{"compound": "La6LuSc", "space_group": "Pmm2", "system": "2 + 2 superlattice", "method": "DFT-r2SCAN", "N(E) within ~0.4 eV of E_F [states/eV per atom]": 1.558}
{"compound": "CuPt-ordered Ga2PAs", "space_group": "R3m", "method": "DFT-PBEsol", "remark": "doubtful", "ε_s": 14}
{"compound": "WSSe", "system": "2D sheet, bilayer, parallel stacking, S over Se", "method": "r²SCAN+D3(BJ)+SOC", "remark": "doubtful", "electron affinity χ [eV]": 3.4}
{"compound": "AgGaSeS", "space_group": "P-4", "system": "(2,2) superlattice", "method": "PET-MAD-S 1.6 (machine-learned potential)", "V/N [Å³/atom]": 23}
{"compound": "cubic LaAlO3", "method": "DFT-r2SCAN", "calculated band gap [eV]": 4.0, "measured": "LaAlO3 (perovskite): band gap = 5.6 eV (d-state bandgap)"}
{"compound": "Pb4GeCSn2", "space_group": "P-4m2", "system": "(1,1) superlattice", "method": "revTPSS", "N(E) within ~0.4 eV of E_F [states/eV per atom]": 0.377}
{"compound": "Zn2PI", "system": "2D sheet, bilayer, parallel stacking, I over P", "method": "DFT-HSE06", "calculated band gap [eV]": 1.6}
{"compound": "NaAgO", "space_group": "P-42m", "system": "(2,2) superlattice", "method": "DFT-PBEsol", "calculated band gap [eV]": 0.7}
{"compound": "RuPtNi2Si2Ge2", "space_group": "Pm", "system": "(1,1) superlattice", "method": "DFT-PBE", "remark": "doubtful: the average over energy may be far from the value at the Fermi level itself, and can even change the other way", "N(E) within ~0.4 eV of E_F [states/eV per atom]": 0.349}
{"compound": "MoTe2", "system": "2D sheet, bilayer, parallel stacking, Te over Mo", "method": "LDA (VWN)", "calculated E_g^dir [eV]": 1.040}
{"compound": "SnGeSi4", "space_group": "I-4m2", "system": "(1,1) superlattice", "method": "rSCAN", "K_0 [GPa]": 81}
{"compound": "TaNbCTe", "space_group": "Imm2", "method": "rVV10", "remark": "doubtful: the average over energy may be far from the value at the Fermi level itself, and can even change the other way", "N(E) within ~0.4 eV of E_F [states/eV per atom]": 0.404}
{"compound": "ScAlB2N4", "space_group": "P3m1", "system": "(3,3) superlattice", "method": "PET-MAD-S 1.6 (machine-learned potential)", "heat of formation [eV/atom]": -0.9}
{"compound": "AgAuCu2Sn2", "space_group": "P4/mmm", "system": "(2,2) superlattice", "method": "LAK", "N(E) within ~0.4 eV of E_F [states/eV per atom]": 0.316}
{"compound": "K2SnGeSb2", "space_group": "P3m1", "system": "(1,1) superlattice", "method": "DFT-r2SCAN", "θ_D^el [K]": 201.2}
{"compound": "CdZn3SeSTe2", "space_group": "P3m1", "system": "(1,1) superlattice", "method": "PET-OMat-S+D3(BJ) (machine-learned potential)", "stiffness matrix element C44 [GPa]": 13.54, "highest Γ-point phonon frequency of the simulation cell [1/cm]": 287.2, "Poisson's ratio (Hill)": 0.351, "v_L (polycrystal) [km/s]": 3.683, "aggregate shear-wave velocity V_S [km/s]": 1.762, "θ_D^el [K]": 199.1}